Calculations on a neutral Cd atom on Ga's site in bare GaP(110) (surface cell area 1.25 nm²) with RPBE//r2SCAN+rVV10 (remark: r2SCAN+rVV10 missed its lab check) yield a segregation energy, 6th atomic layer → first (top) atomic layer (negative = favourable) of -0.47 eV, an E_seg (layer 6 → layer 2), negative if favorable of -0.27 eV, an energy change on moving the atom from the sixth layer to the third layer of -0.04 eV and an energy change on moving the atom from the sixth to the fourth layer of -0.01 eV.
Calculations on a neutral S atom on Ge's site in Cl-covered Ge(110) (1.36 nm² cell) with r2SCAN+rVV10 (remark: this method missed its lab check; includes the strain of a crowded layer) yield a segregation energy, 6th atomic layer → first (top) atomic layer (negative = favourable) of -0.67 eV, an energy change on moving the atom from the sixth layer to the third layer of -0.40 eV and a segregation energy, sixth atomic layer to topmost atomic layer, Cl on the receiving site released to the gas as ½ Cl2 (negative if segregation is favoured) of -0.30 eV.